| formula | system | method | remark | adsorption energy (negative if bound) [eV] |
|---|---|---|---|---|
| aniline adsorbed on chlorinated α-Al2O3(0001), with 5.1 terminal Cl and 5.1 bridging OH per nm² | undissociated, 0.73 molecules/nm² | r2SCAN+rVV10 in VASP | not checked against measurements; distant slab atoms move, so it may depend on the cell's size; at best metastable, as a reacted form is lower in r2SCAN+rVV10 | -0.88 |
| DMA on the clean GaP(110) surface | undissociated, 0.80 molecules/nm² | HSE06-D3//r2SCAN+rVV10 | the same calculation in r2SCAN+rVV10 missed its lab check | -1.64 |